We ran GGA-PBEsol on the Fe8Sn (001) surface (No. 139) (film thickness 3.6 Å) and found that its E_vac − EF is 4.68 eV.